DFT results

| Compound | Symmetry | System | Functional | Remark | Result |
|---|---|---|---|---|---|
| PdAu2 | I4/mmm | - | PBEsol | - | electronic density of states near the Fermi level (within about 0.2 eV) 0.408 states/eV per atom; mean Fermi speed 7.764 10⁵ m/s |
| YInGa₂Al₄O₁₂ | R3 | - | HSE06@PBE | - | computed energy band gap 4.4 eV |
| YInN₂ | P4/mmm | Zr-for-In substitution (Zr_In), on 1 of 8 sublattice sites | LDA | doubtful: it includes the strain energy of another functional's geometry | substitution energy -4.6 eV |
| Sn₃ZnO₄ | Pmm2 | - | r2SCAN+D3(BJ)-ATM | - | mean atomic volume 17 A^3/atom |